VZrSr2O6 (space group P4/mmm) / DFT-PBEsol / net magnetic moment μ: 0.09 μB per atom